First-principles data

Li4Mg8Ga3Ag in Pm-3m / PET-MAD-S 1.6 (machine-learned potential) / K0 42 GPa
ScGaAlInO6 in R3 / DFT-LDA / K0 214 GPa
Hf2Te2H3F in Fmmm / PET-MAD-S 1.6 (machine-learned potential) / K0 59 GPa
TiMoAlC in P-3m1 / PET-MAD-S 1.6 (machine-learned potential) / K0 148 GPa